First-principles data

cesium chloride (CsCl$_{3}$) [R-3m]
functional: DFT (PBEsol)
incompressibility: 12 GPa

Mg-Cu compound Mg$_{5}$Cu$_{3}$ [Cmmm]
functional: hybrid DFT (HSE06)
average DOS within approximately ±0.2 eV of the Fermi level: 0.271 states/eV per atom

Zr3TiP2S4 [Pm]
functional: HSE06+D3(BJ)
average DOS within approximately ±0.2 eV of the Fermi level: 0.312 states/eV per atom

rhenium gallium carbide (Re$_{2}$GaC) [R3m]
functional: DFT (r2SCAN)
lowest ω$_{opt}$(Γ) (< 0 if imaginary): -55.68 cm^-1

Zr$_{3}$AlC$_{2}$ MAX phase
functional: DFT (r2SCAN)
calculated E$_{g}$: 0.0 eV

In$_{2}$Al$_{2}$PSb$_{3}$ [P-4m2]
functional: hybrid DFT (HSE06)
volume: 30 A^3/atom

YAlF6 [Fm-3m], +1.5% biaxial strain in the (001) plane
functional: DFT (PBEsol)
static ε$_{r}$: 6

TiWMoSi6 [Fmm2]
functional: hybrid DFT (HSE06)
volume: 13 A^3/atom

W-Pd-Co compound WPdCo [Cmcm]
functional: PET-OMat-S (machine-learned potential)
volume: 14 A^3/atom

Ir-Cu-Al compound IrCu$_{2}$Al$_{3}$ [P-3m1]
functional: DFT (r2SCAN)
300 K lattice-scattering resistivity in the basal plane: 9.947 μΩ-cm
phonon-induced electrical resistivity in the c direction at 300 K: 13.46 μΩ-cm
EPC constant λ: 0.337
300 K electron mean free path: 12.49 nm

Pt-Ir-Zn compound Pt$_{2}$IrZn [Cmmm]
functional: DFT (LDA)
E$_{form}$: -0.2 eV atom⁻¹

titanium niobium tungsten nitride (TiNb$_{2}$WN$_{4}$) [P3m1]
functional: hybrid DFT (HSE06)
average DOS within approximately ±0.2 eV of the Fermi level: 0.194 states/eV per atom

magnesium vanadium nitride (MgVN$_{2}$) [R-3m]
functional: DFT (LDA)
average DOS within approximately ±0.2 eV of the Fermi level: 0.579 states/eV per atom
mean magnitude of the group velocity on the Fermi surface: 2.975 10⁵ m/s

Sr-Ni-Sn compound SrNiSn$_{3}$ [Fmm2]
functional: PBEsol+DMFT
largest persistent d-electron local moment in the paramagnet: 0.035 μ_B
max. d-shell μ$_{inst}$: 0.935 μ_B
mass enhancement m*/m: 1.072

Mg$_{2}$GeZnO$_{4}$ [Pmm2]
functional: GW (G0W0 from r2SCAN)
calculated E$_{g}$: 2.8 eV

FeNbO4 [Cmmm]
functional: hybrid DFT (HSE06)
remark: not the ground state; without LO-TO splitting
highest optical phonon frequency at Γ: 815 cm^-1
experimental value: FeNbO4 (monoclinic, P2/c): highest zone-centre phonon 818 cm⁻¹ (Ag, highest Raman-active mode, Raman spectroscopy)